Simulation summary

ZrTi3Te8 (R-3m), sheet, 3 layers by mTASK → work function 4.6 eV
Ni2Pt2W (#12) by GGA-PBEsol → E_f -0.3 eV atom⁻¹
Y2Rh3Ge (R-3m), Si substituting for Ge, 1 in 4 by HSE → density of states N(E) averaged over approximately E_F ± 0.4 eV 0.396 states/eV per atom
ScGaAlN3 (Cmc21), neutral Ga-on-Sc antisite, 24-atom cell by HSE → computed largest spacing between adjacent energy levels near the Fermi level 3.954 eV, computed highest occupied to lowest unoccupied eigenvalue gap 3.954 eV
AlIn3Cu4Se8 (#1), Zn_{In} defect (site 1 of 3), 1-in-6 replacement by HSE → substitution energy 0.6 eV
CuNiCo (#99), (110) surface, 5.2 Å thick by GGA-PBEsol → average nearest-neighbor distance 2.408 angstrom, slab thickness between the outermost nuclei 3.484 angstrom, closest atom–atom distance 2.356 angstrom
V7Ge (I4/mmm), (100) surface, 8.4 Å film by GGA-PBEsol → computed energy gap 0.0 eV
KOsOCl4, Rb substituting for K in a sheet, 1 in 4 by mBEEF → density of states N(E) averaged over approximately E_F ± 0.4 eV 0.489 states/eV per atom, near-E_F spin polarization -38.30 %, largest single-site spin moment (m_max) 0.436 μB